First-principles data

formula & case & theory & remark & excess energy of Y on a substitutional site over the most favorable Y configuration there [eV] & excess energy of the Y_Rh–V_Rh defect complex over the most favorable Y state there [eV] \\
\hline
Y transport along the coincidence interface of Rh(111) with SiO$_{2}$(0001) (α-quartz, O-terminated) & commensurate 13:4 interface supercell, rotated 13.9°, SiO$_{2}$ strained -1.5%/-1.5% & RPBE & the same calculation in r2SCAN missed its lab check; an idealized interface & 0.73 & 0.00 \\